{"compound": "MnGeO4", "space_group": "Pmn21", "method": "r²SCAN", "E_form [eV/atom]": -1.91}